Within HSE06, polar orthorhombic (Pca21) Hf0.5Zr0.5O2 with Gd on 6.25% of the cation sites, Si on 3.12% of the cation sites and compensating vacancies on 1.56% of the O sites (stress-free, one quasi-random Zr15Hf14Gd2SiO63 cell) (remark: not checked against measurements; 4f levels left out) is found to have a calculated bandgap (counting any defect levels) of 5.35 eV.
a perovskite superlattice with BaTiO3 and BaZrO3 layered parallel to the (001) plane (3 and 1 cation planes in turn, stress-free, space group Pmc21) was studied in DD-PBE0 on r2SCAN+rVV10 geometries (remark: not checked against measurements), where its calculated bandgap equals 4.19 eV.
Within r2SCAN+rVV10, P42/nmc tetragonal HfO2, Sr on 6.25% of cation sites, compensating O vacancies on 3.12% of O sites (Hf30Sr2O62 SQS supercell, one configuration, matched to the polar phase's (111) plane at 0% biaxial strain, own lowest-energy orientation) (remark: not checked against measurements; the tetragonal cell is distorted, and is tetragonal only on average) is found to have a calculated bandgap (counting any defect levels) of 4.71 eV.
Within HSE06 on r2SCAN+rVV10 geometries, non-polar orthorhombic (Pbcn) HfO2 with Nd on 6.25% of the cation sites and compensating vacancies on 1.56% of the O sites (clamped to the polar phase's (111) plane at +2% biaxial strain, in its own lowest orientation, one quasi-random Hf30Nd2O63 cell) (remark: not checked against measurements; 4f levels left out) is found to have a calculated bandgap (counting any defect levels) of 5.02 eV.
Within HSE06 on r2SCAN+rVV10 geometries, cubic rocksalt (B1) ZnS with 33.3% calcium substitution on the cation sublattice (fully relaxed, single Zn32Ca16S48 SQS) (remark: this method missed its lab check) is found to have a calculated bandgap (counting any defect levels) of 2.84 eV.
Si-doped polar orthorhombic Hf0.75Zr0.25O2 (Pca2₁) with Si on 6.25% of cation sites (fully relaxed, one Hf23Zr7Si2O64 SQS, uniform switching through the tetragonal P4_2/nmc structure) was studied in HSE06 on r2SCAN+rVV10 geometries (remark: the tetragonal structure is distorted), where its calculated bandgap (at the transition state) equals 5.99 eV.
Within HSE06 on r2SCAN+rVV10 geometries, (B, La) co-doped layered hexagonal AlN with 4.17% B and 4.17% La on the cation sites, layers held flat (fully relaxed, single Al44B2La2N48 SQS) (remark: this method missed its lab check) is found to have a calculated bandgap (counting any defect levels) of 3.70 eV.
polar o-Hf0.5Zr0.5O2 co-doped on the cation sublattice with La (12.5%) and W (6.25%) (fully relaxed, single Hf13Zr13La4W2O64 SQS) was studied in HSE06 on r2SCAN+rVV10 geometries (remark: not checked against measurements), where its calculated bandgap (counting any defect levels) equals 3.90 eV.
a parallel bilayer of CdI2-type ZnCl2 on GaS in AbbA BcA stacking (sites lettered from the bottom, anions in capitals, strained to a common lattice) was studied in r2SCAN+rVV10 (remark: not checked against measurements), where its calculated bandgap equals 2.78 eV.
polar orthorhombic (Pca21) Hf0.5Zr0.5O2 with Si on 3.12% of the cation sites and Ce on 3.12% of the cation sites (stress-free, one quasi-random Hf15Zr15SiCeO64 cell, uniform polarization reversal with oxygen crossing the cation planes, through Pbcm) was studied in HSE06 on r2SCAN+rVV10 geometries, where its calculated bandgap (at the transition state) equals 3.86 eV.
Li and Si co-doped wurtzite GaN (4.17% and 8.33% of cation sites, respectively) (fully relaxed, single Ga42Si4Li2N48 SQS) was studied in HSE06 on r2SCAN+rVV10 geometries (remark: this method missed its lab check), where its calculated bandgap (counting any defect levels) equals 2.87 eV.
a bilayer of BiTeI (I-Bi-Te from the bottom) on BiTeI (Te-Bi-I from the bottom) in AbC BcA stacking (sites lettered from the bottom, anions in capitals) was studied in rev-vdW-DF2 (remark: not checked against measurements), where its calculated bandgap equals 1.40 eV.